According to DFT (PBEsol), V₂Al₃ (No. 12) (under uniaxial strain of -1% in the [001] direction) has a minimum optical phonon frequency ω_min at the Γ point (imaginary modes negative) of 193.7 cm^-1. At the HSE06 hybrid DFT level, ilmenite NiTiO3 (R-3) (-1% uniaxial strain along [0001]) (remark: not the ground state) shows a minimum optical phonon frequency ω_min at the Γ point (imaginary modes negative) of 193.7 cm^-1. At the PET-MAD-S 1.6 (machine-learned potential) level, TiTaCuC (No. 160) shows a minimum optical phonon frequency ω_min at the Γ point (imaginary modes negative) of 114.7 cm^-1. At the PET-OMAD-S (machine-learned potential) level, Zn₄S₃Te (No. 156) shows a minimum optical phonon frequency ω_min at the Γ point (imaginary modes negative) of 40.27 cm^-1, a mean κ_lat (T = 300 K) of 9.289 W m⁻¹ K⁻¹, a phonon thermal conductivity perpendicular to the c-axis at room temperature of 10.55 W m⁻¹ K⁻¹, a κph ∥ c at room temperature of 6.771 W m⁻¹ K⁻¹ and a κl,avg (300 K, no isotope scattering) of 9.691 W m⁻¹ K⁻¹. At the DFT (PBEsol) level, Ta2FeCoPt4 (Cmmm) shows a minimum optical phonon frequency ω_min at the Γ point (imaginary modes negative) of 76.92 cm^-1. At the HSE06 hybrid DFT level, YCuZnAl₂ (No. 107) shows a minimum optical phonon frequency ω_min at the Γ point (imaginary modes negative) of 116.7 cm^-1. According to DFT (PBEsol), Mg3Zn3S2Te3Se (Cm) (+2% uniaxial strain along [010]) has a minimum optical phonon frequency ω_min at the Γ point (imaginary modes negative) of 35.94 cm^-1, a ⟨ε∞⟩ of 6.423 and a directionally averaged long-wavelength refractive index of 2.534. At the DFT-LDA level, SnBr2I2 (C2/c) shows a minimum optical phonon frequency ω_min at the Γ point (imaginary modes negative) of 20.04 cm^-1. According to r2SCAN meta-GGA, Ba₃LaO₄ (No. 12) ((001)-plane biaxial strain: -4.5%) has a minimum optical phonon frequency ω_min at the Γ point (imaginary modes negative) of 82.60 cm^-1. According to PET-OMat-S (machine-learned potential), Cu8Al (I4/mmm) has a minimum optical phonon frequency ω_min at the Γ point (imaginary modes negative) of 139.9 cm^-1. According to PET-MAD-S 1.6 (machine-learned potential), In₃GaPSb₃ (No. 160) has a minimum optical phonon frequency ω_min at the Γ point (imaginary modes negative) of 31.45 cm^-1. At the r2SCAN+D4 level, CsKH₂ (No. 160) shows a minimum optical phonon frequency ω_min at the Γ point (imaginary modes negative) of 58.91 cm^-1, a ⟨ε∞⟩ of 2.845, a directionally averaged long-wavelength refractive index of 1.687 and a double refraction (ne − no) of 0.024.